Calculated properties

| compound | symmetry | case | theory | remark | Q at fixed vacancy concentration [eV] |
|---|---|---|---|---|---|
| NiAl | Pm-3m, no. 221 | vacancy-assisted Be migration, Al-site substitutional–vacancy pair, vacancy also on the Al site | RPBE on r2SCAN geometries | the same calculation in r2SCAN missed its lab check; an upper bound | 1.76 |